DFT results

PBEsol predicts that HfZrN2 (P4/nmm) (-2.4% biaxial strain in the (110) plane) has a strain normal to the (110) plane of 1.045 %.

PBEsol predicts that tetragonal NaLaSn₂O₆ (I4̄2m) (-1% biaxial strain in the (110) plane) has a strain normal to the (110) plane of 0.740 %.

PBE gives CuZnS2 (P-4m2) (-1% biaxial strain in the (110) plane) a strain normal to the (110) plane of 1.491 %.

r2SCAN gives stannite Cu2CdGeSe4 (I-42m) (+1.5% biaxial strain in the (110) plane) a strain normal to the (110) plane of -1.208 %.

PBE gives tetragonal TiCo₂Al (P4/mmm) (+2% biaxial strain in the (110) plane) a strain normal to the (110) plane of -1.503 %.

PBEsol predicts that La3FeAl2O9 (P4/mmm) (-1% biaxial strain in the (110) plane) has a strain normal to the (110) plane of 0.647 %.

PBEsol predicts that tetragonal BaPdNiAs₂ (I4̄m2) (-0.5% biaxial strain in the (110) plane) has a strain normal to the (110) plane of 0.594 %.

PBE+D3(BJ) gives tetragonal In₂SbBi (P4mm) (-2.4% biaxial strain in the (110) plane) a strain normal to the (110) plane of 2.657 %.

PBE predicts that Cs2NaAuCl6 (I4/mmm) (+2.4% biaxial strain in the (110) plane) has a strain normal to the (110) plane of -0.733 %.

PBEsol gives tetragonal BaSrHf₂O₆ (P4/mmm) (-1.6% biaxial strain in the (110) plane) a strain normal to the (110) plane of 0.737 %.

PBE predicts that tetragonal Mn₂FeCo (P4mm) (+1.5% biaxial strain in the (110) plane) has a strain normal to the (110) plane of -0.971 %.

PBEsol predicts that tetragonal TaNbC₂ (P4/mmm) (+1.5% biaxial strain in the (110) plane) has a strain normal to the (110) plane of -0.489 %.